{"compound": "Y4InGa3Se2 (yttrium indium gallium selenide)", "space_group": "Pm, No. 6", "method": "PET-OMAD-S (machine-learned potential)", "Voigt–Reuss–Hill shear modulus [GPa]": 47.09, "VRH-averaged elastic modulus E [GPa]": 116.7, "maximum zone-centre vibrational frequency of the computational cell [cm⁻¹]": 256.8, "ΔE_mix vs. R-3m Y2Ga2Se and R-3m Y2In2Se [meV atom⁻¹]": 11.28, "Poisson's ratio νH in the Hill approximation": 0.239, "aggregate compressional wave velocity VP [km/s]": 4.692}
{"compound": "B5N3As2", "space_group": "Imm2", "method": "PET-OMAD-S (machine-learned potential)", "Voigt–Reuss–Hill shear modulus [GPa]": 179.2, "VRH-averaged elastic modulus E [GPa]": 423.6, "Poisson's ratio νH in the Hill approximation": 0.182, "aggregate compressional wave velocity VP [km/s]": 9.820, "polycrystalline shear wave velocity [km/s]": 6.122, "Debye temperature derived from elastic moduli [K]": 982.4}
{"compound": "Mg2SiTeSe3", "space_group": "Cm, No. 8", "method": "PBEsol", "Voigt–Reuss–Hill shear modulus [GPa]": 10.24, "VRH-averaged elastic modulus E [GPa]": 27.29, "maximum zone-centre vibrational frequency of the computational cell [cm⁻¹]": 421.3, "ΔE_mix vs. I-42m Mg2SiSe4 and I-42m Mg2SiTe4 [meV atom⁻¹]": 6.365, "Poisson's ratio νH in the Hill approximation": 0.332, "aggregate compressional wave velocity VP [km/s]": 3.310}
{"compound": "CuAlSTe", "space_group": "I212121, No. 24", "method": "PET-OMat-S (machine-learned potential)", "Voigt–Reuss–Hill shear modulus [GPa]": 27.62, "VRH-averaged elastic modulus E [GPa]": 71.92, "Poisson's ratio νH in the Hill approximation": 0.302, "aggregate compressional wave velocity VP [km/s]": 4.644, "polycrystalline shear wave velocity [km/s]": 2.474, "Debye temperature derived from elastic moduli [K]": 289.3}
{"compound": "HfTiSi2O8", "space_group": "I-4m2, No. 119", "method": "r2SCAN", "Voigt–Reuss–Hill shear modulus [GPa]": 116.4, "VRH-averaged elastic modulus E [GPa]": 300.6, "maximum zone-centre vibrational frequency of the computational cell [cm⁻¹]": 1070, "ΔE_mix vs. I41/amd HfSiO4 and I41/amd TiSiO4 [meV atom⁻¹]": 15.53, "Poisson's ratio νH in the Hill approximation": 0.291, "aggregate compressional wave velocity VP [km/s]": 8.437}
{"compound": "NbGe2 (niobium germanide)", "space_group": "Fddd, No. 70", "method": "PET-OMAD-S (machine-learned potential)", "Voigt–Reuss–Hill shear modulus [GPa]": 101.2, "VRH-averaged elastic modulus E [GPa]": 246.1, "Poisson's ratio νH in the Hill approximation": 0.215, "aggregate compressional wave velocity VP [km/s]": 5.800, "polycrystalline shear wave velocity [km/s]": 3.493, "Debye temperature derived from elastic moduli [K]": 457.4}
{"compound": "L12 AuNi3", "method": "MACE-MPA-0 (machine-learned potential)", "Voigt–Reuss–Hill shear modulus [GPa]": 75.77, "VRH-averaged elastic modulus E [GPa]": 198.4, "elastic stiffness constant C11 [GPa]": 234.2, "elastic stiffness constant C12 [GPa]": 142.8, "elastic stiffness constant C44 [GPa]": 106.3, "Poisson's ratio νH in the Hill approximation": 0.309}
{"compound": "Cs2RbGaF6 (cesium rubidium gallium fluoride)", "space_group": "R-3, No. 148", "method": "PBEsol", "Voigt–Reuss–Hill shear modulus [GPa]": 13.87, "VRH-averaged elastic modulus E [GPa]": 37.00, "elastic stiffness constant C11 [GPa]": 53.38, "elastic stiffness constant C12 [GPa]": 25.99, "elastic stiffness constant C13 [GPa]": 31.52}
{"compound": "MgSnN2", "space_group": "R3m", "method": "PET-OMat-S (machine-learned potential)", "Voigt–Reuss–Hill shear modulus [GPa]": 59.37, "VRH-averaged elastic modulus E [GPa]": 151.3, "elastic stiffness constant C11 [GPa]": 216.9, "elastic stiffness constant C12 [GPa]": 75.54, "elastic stiffness constant C13 [GPa]": 50.12, "elastic stiffness constant C33 [GPa]": 219.4}
{"compound": "Ca2AgSb (calcium silver antimonide)", "space_group": "Fm-3m, No. 225", "method": "PET-MAD-S 1.6+D3(BJ) (machine-learned potential)", "Voigt–Reuss–Hill shear modulus [GPa]": 24.13, "VRH-averaged elastic modulus E [GPa]": 60.85, "elastic stiffness constant C11 [GPa]": 75.36, "elastic stiffness constant C12 [GPa]": 25.88, "elastic stiffness constant C44 [GPa]": 23.74, "Poisson's ratio νH in the Hill approximation": 0.261}
{"compound": "InGa3P2Sb2", "space_group": "P-4m2, No. 115", "method": "r2SCAN", "Voigt–Reuss–Hill shear modulus [GPa]": 37.23, "VRH-averaged elastic modulus E [GPa]": 93.53, "elastic stiffness constant C11 [GPa]": 121.1, "elastic stiffness constant C12 [GPa]": 23.60, "elastic stiffness constant C13 [GPa]": 45.90}
{"compound": "RhCu3Ag intermetallic", "space_group": "Cm, No. 8", "method": "MACE-MPA-0 (machine-learned potential)", "Voigt–Reuss–Hill shear modulus [GPa]": 40.53, "VRH-averaged elastic modulus E [GPa]": 110.3, "maximum zone-centre vibrational frequency of the computational cell [cm⁻¹]": 195.2, "ΔE_mix vs. I4/m RhCu4 and I4/m RhAg4 [meV atom⁻¹]": 55.51, "Poisson's ratio νH in the Hill approximation": 0.361, "aggregate compressional wave velocity VP [km/s]": 4.382}